Computed values

Calculations on LuIrGe in Pnma (r2SCAN structure, axes b < a < c) with HSE06 + Boltzmann transport with a constant mean free path (remark: the same calculation in r2SCAN missed its lab check; the mean Hall coefficient's sign depends on the scattering that is assumed) yield a weak-field ordinary Hall coefficient at 295 K with the magnetic field along the a axis of 11.8 ×10⁻¹⁰ m³/C, an ordinary low-field Hall coefficient RH for B ∥ b at 295 K (negative for electrons) of 1.69 ×10⁻¹⁰ m³/C, an ordinary Hall coefficient R0 in the low-field limit (T = 295 K, H ∥ c, negative for electrons) of -18.5 ×10⁻¹⁰ m³/C and a direction-averaged ordinary low-field Hall coefficient RH at 295 K (negative for electrons) of -1.67 ×10⁻¹⁰ m³/C. Calculations on HfGe2 in Cmcm, #63 (r2SCAN structure, axes c < a < b) with PBEsol + Boltzmann transport with a constant mean free path (remark: the same calculation in r2SCAN missed its lab check; so anisotropic that a polycrystal's value can lie far from the mean) yield a weak-field ordinary Hall coefficient at 295 K with the magnetic field along the a axis of -23.7 ×10⁻¹⁰ m³/C, an ordinary low-field Hall coefficient RH for B ∥ b at 295 K (negative for electrons) of -5.73 ×10⁻¹⁰ m³/C, an ordinary Hall coefficient R0 in the low-field limit (T = 295 K, H ∥ c, negative for electrons) of -23.5 ×10⁻¹⁰ m³/C and a direction-averaged ordinary low-field Hall coefficient RH at 295 K (negative for electrons) of -17.7 ×10⁻¹⁰ m³/C. With r²SCAN + spin-orbit coupling + Boltzmann transport with a constant mean free path, we obtain for D024 TiPd3 (r2SCAN structure) (remark: the same calculation in r2SCAN missed its lab check) a weak-field ordinary Hall coefficient at 295 K with the magnetic field along the a axis of 1.83 ×10⁻¹⁰ m³/C, an ordinary Hall coefficient R0 in the low-field limit (T = 295 K, H ∥ c, negative for electrons) of 16.8 ×10⁻¹⁰ m³/C and a direction-averaged ordinary low-field Hall coefficient RH at 295 K (negative for electrons) of 6.81 ×10⁻¹⁰ m³/C. Calculations on TiAl3-type NbGa3 (r2SCAN structure) with r²SCAN + spin-orbit coupling + Boltzmann transport with a constant mean free path (remark: the same calculation in r2SCAN missed its lab check) yield a weak-field ordinary Hall coefficient at 295 K with the magnetic field along the a axis of -21.3 ×10⁻¹⁰ m³/C, an ordinary Hall coefficient R0 in the low-field limit (T = 295 K, H ∥ c, negative for electrons) of 39.4 ×10⁻¹⁰ m³/C and a direction-averaged ordinary low-field Hall coefficient RH at 295 K (negative for electrons) of -1.08 ×10⁻¹⁰ m³/C.